First-principles data

Task: estimate the DFT-r2SCAN result for Re$_{4}$Si$_{2}$Th in #58.
Answer: worst-axis resistivity scaling figure of merit ρ<sub>0</sub> × λ 97.9 ×10⁻¹⁶ Ω m²

Task: estimate the DFT-r2SCAN result for Cu2Si in Cmcm.
Answer: worst-axis resistivity scaling figure of merit ρ<sub>0</sub> × λ 25.7 ×10⁻¹⁶ Ω m²

Task: estimate the DFT-r2SCAN result for Y2RuRhZn in Imm2.
Answer: worst-axis resistivity scaling figure of merit ρ<sub>0</sub> × λ 19.8 ×10⁻¹⁶ Ω m²

Q: What does DFT-r2SCAN give for Ti<sub>2</sub>WZn in #123?
A: The worst-axis resistivity scaling figure of merit ρ<sub>0</sub> × λ is 14.7 ×10⁻¹⁶ Ω m².

Q: What does DFT-r2SCAN give for Y<sub>2</sub>Au<sub>4</sub>InAl<sub>3</sub> in #115?
A: The worst-axis resistivity scaling figure of merit ρ<sub>0</sub> × λ is 15.1 ×10⁻¹⁶ Ω m².

Q: What does DFT-r2SCAN give for Ir<sub>2</sub>Ga in #12?
A: The worst-axis resistivity scaling figure of merit ρ<sub>0</sub> × λ is 14.2 ×10⁻¹⁶ Ω m².

Q: What does DFT-r2SCAN give for FeIr3 in Cmmm?
A: The worst-axis resistivity scaling figure of merit ρ<sub>0</sub> × λ is 10.4 ×10⁻¹⁶ Ω m².

Task: estimate the r2SCAN+rVV10 result for CaPdSb<sub>2</sub> in #63.
Answer: worst-axis resistivity scaling figure of merit ρ<sub>0</sub> × λ 44.8 ×10⁻¹⁶ Ω m²

Task: estimate the r2SCAN+rVV10 result for Sr<sub>3</sub>Pt<sub>2</sub>Sb<sub>3</sub> in #63.
Answer: worst-axis resistivity scaling figure of merit ρ<sub>0</sub> × λ 55.3 ×10⁻¹⁶ Ω m²

Task: estimate the DFT-r2SCAN result for Fe<sub>3</sub>Ni in #123.
Answer: worst-axis resistivity scaling figure of merit ρ<sub>0</sub> × λ 12.8 ×10⁻¹⁶ Ω m² and degree of transport spin polarisation 58 %

Task: estimate the DFT-r2SCAN result for La5Co2Cu5 in C2/m.
Answer: worst-axis resistivity scaling figure of merit ρ<sub>0</sub> × λ 34.2 ×10⁻¹⁶ Ω m²

Task: estimate the DFT-r2SCAN result for ScNb<sub>2</sub>Al<sub>4</sub> in #139.
Answer: worst-axis resistivity scaling figure of merit ρ<sub>0</sub> × λ 20.0 ×10⁻¹⁶ Ω m²

Q: What does DFT-r2SCAN give for WPdB in #63?
A: The worst-axis resistivity scaling figure of merit ρ<sub>0</sub> × λ is 20.9 ×10⁻¹⁶ Ω m².

Q: What does DFT-r2SCAN give for Ba<sub>2</sub>PtSn<sub>3</sub> in #25?
A: The worst-axis resistivity scaling figure of merit ρ<sub>0</sub> × λ is 42.4 ×10⁻¹⁶ Ω m².

Q: What does DFT-r2SCAN give for Zr<sub>2</sub>FeRu<sub>5</sub>B<sub>2</sub> in #127?
A: The worst-axis resistivity scaling figure of merit ρ<sub>0</sub> × λ is 30.8 ×10⁻¹⁶ Ω m².

Q: What does DFT-r2SCAN give for Sr<sub>3</sub>Cd<sub>8</sub>Ge<sub>4</sub> in #139?
A: The worst-axis resistivity scaling figure of merit ρ<sub>0</sub> × λ is 117 ×10⁻¹⁶ Ω m².